First-principles data

Crystal, Symmetry, Functional, Compression modulus [GPa]
Mn₂PS₆, P-31m, r²SCAN+rVV10, 44